According to PBEsol, cadmium on the zinc site (CdZn) in orthorhombic Cu2ZnSiS4 (1 out of 4) has a ΔE_sub of 0.40 eV.

At the PBEsol level, the (100) surface of CaGa4 (space group I4/mmm) (8.6 Å film) shows a surface energy γ of 0.76 J/m2.

According to HSE12, a (110) film of CsH2N (about 10 Å thick (on the ordered crystal's own axes)) has a theoretical Eg^dir of 3.088 eV.

At the HSE06 level, AgCu9 (space group C2/m, #12) (remark: doubtful: it includes the strain energy of another functional's geometry) shows a ΔHf of 0.04 eV per atom.

According to r2SCAN+D3(BJ)-ATM, the neutral tungsten vacancy (VW) (site 3 of 3) in ordered W0.75Mo0.25 (space group C2/m, #12) (32-atom simulation cell) has an electronic DOS in a window of about ±0.4 eV centered on the Fermi energy of 0.479 states/eV per atom.

According to r²SCAN, a neutral magnesium-on-tin antisite defect (MgSn) in Mg3Ir2RhSn3 (space group P-62m, #189) (27-atom simulation cell) has an electronic DOS in a window of about ±0.4 eV centered on the Fermi energy of 0.416 states/eV per atom.

At the HSE06 level, the MgPb2SnSe4 (010) surface (space group C2/m, #12) (8.3 Å thick film) shows a valence band maximum below the vacuum level of 4.96 eV.

According to BEEF-vdW, the Pt5Al (100) surface (space group C2/m, #12) (5.7 Å thick film) has an electronic DOS in a window of about ±0.2 eV centered on the Fermi energy of 0.807 states/eV per atom.

According to r²SCAN, ScRuNiZn (space group F-43m, #216) has a theoretical bandgap of 0.00 eV.

According to TM, cadmium on the aluminum site (CdAl) (next to 1 Al and 3 Te) in GaAl2Te3 (space group C2/m, #12) (1 out of 12) (remark: doubtful: it includes the strain energy of another functional's geometry) has a ΔE_sub of 0.74 eV.

At the WC level, the body-centered cubic Sr (111) surface (8.1 Å thick film) shows an electronic DOS in a window of about ±0.2 eV centered on the Fermi energy of 0.928 states/eV per atom.

According to SevenNet-0 (machine-learned potential), ScIrO4 (space group P21/c, #14) (remark: without LO-TO splitting) has a highest optical phonon frequency at Γ of 627 cm^-1.

According to TM, selenium on the germanium site (SeGe) in Ni2GeO4 (space group Fd-3m, #227) (1 out of 8) has a net μ_spin per cell of 32 μB and a largest single-site spin moment (m_max) of 1.624 μB.

At the r2SCAN+rVV10 level, ordered In0.5Al0.5S (space group Pnma, #62) shows an a-axis length of 7.885 Å, a lattice parameter b of 3.705 Å and a c of 13.01 Å.

According to MS-PBEl, the ZrCo2P2 (11-20) surface (space group P-3m1, #164) (5.4 Å thick film) has a WF of 4.16 eV.

According to SOGGA, the (10-10) surface of Hf6AuAs2 (space group P-62m) (12.8 Å film) has an electronic DOS in a window of about ±0.2 eV centered on the Fermi energy of 0.935 states/eV per atom.